DFT results

MnRuP$_{4}$ (P2/m, no. 10) by LDA -> total magnetic moment per atom 0.16 μB per atom
ordered Zr$_{0.5}$Ti$_{0.5}$SeS (Cm, no. 8), superlattice with a 1 + 1 repeat by AM05 -> theoretical energy band gap 0.00 eV
Cs$_{2}$Tl$_{2}$NiPdSe$_{4}$ (Pmm2, no. 25), superlattice with a 1 + 1 repeat by MACE-MPA-0+D3(BJ) (machine-learned potential) -> formation energy from the elements -0.59 eV per atom
CdSiN$_{2}$ (I$\bar{4}$2d, no. 122) by PBEsol -> electron effective mass m* 0.30 m0